Calculated properties

With MS-B86bl, we obtain for Sc2AlSi2 [P4/mbm] an electronic DOS in a window of about ±0.4 eV centered on the Fermi energy of 0.358 states/eV per atom. Calculations on the Ag_Co defect in dicobalt boride [I4/mcm] (sublattice concentration 1/16) with GGA-PBEsol yield an electronic DOS in a window of about ±0.4 eV centered on the Fermi energy of 1.002 states/eV per atom, a spin polarization around the Fermi energy of -44.68 %, a M_tot per cell of 13.09 Bohr magnetons and a largest local spin magnetic moment μ_spin of 1.258 Bohr magnetons. Calculations on the V_Ti^{0} defect in Ti2WIn [P4/mmm] (32-atom supercell) with r2SCAN+SOC yield an electronic DOS in a window of about ±0.4 eV centered on the Fermi energy of 0.662 states/eV per atom. Calculations on the Nb_Ti defect in Ti2IrRhCo2Al2 [P-4m2] (sublattice concentration 1/8) with GGA-PBEsol yield an electronic DOS in a window of about ±0.4 eV centered on the Fermi energy of 0.612 states/eV per atom, a spin polarization around the Fermi energy of 26.12 %, a M_tot per cell of 8.337 Bohr magnetons and a largest local spin magnetic moment μ_spin of 0.998 Bohr magnetons. With GGA-PBEsol, we obtain for the Au_Ni^{0} defect in AuNiBi2 [P-3m1] (36-atom supercell) (remark: doubtful) an electronic DOS in a window of about ±0.4 eV centered on the Fermi energy of 0.476 states/eV per atom. Calculations on Au substituting for Ni in Mg2Sc3Ni3 [P63/mcm] (1 in 12) with HSE yield an electronic DOS in a window of about ±0.4 eV centered on the Fermi energy of 0.614 states/eV per atom. Calculations on the V_Sc^{0} defect in Ba3Sc2TaO9 [P-3m1] (30-atom supercell) with HSE03 yield an electronic DOS in a window of about ±0.4 eV centered on the Fermi energy of 0.668 states/eV per atom. With r2SCAN-L, we obtain for the Ga_Zn defect (next to 4 Ru and 8 Zn) in RuAg2Zn5 [C2/m] (sublattice concentration 1/20) (remark: doubtful: the average over energy may be far from the value at the Fermi level itself, and can even change the other way) an electronic DOS in a window of about ±0.4 eV centered on the Fermi energy of 0.367 states/eV per atom. Calculations on La3Ni8Sn [Cm] with MVS yield an electronic DOS in a window of about ±0.4 eV centered on the Fermi energy of 0.740 states/eV per atom. Calculations on Pb substituting for Al (next to 6 Al and 8 Ru) in Ru3CuAl4 [Pmmm] (1 in 16) with GGA-PBEsol yield an electronic DOS in a window of about ±0.4 eV centered on the Fermi energy of 0.309 states/eV per atom. Calculations on scandium monosilicide [Pnma] with r²SCAN yield an electronic DOS in a window of about ±0.4 eV centered on the Fermi energy of 0.470 states/eV per atom. Calculations on CaAuGa6 [P4/mmm] with HSE yield an electronic DOS in a window of about ±0.4 eV centered on the Fermi energy of 0.248 states/eV per atom.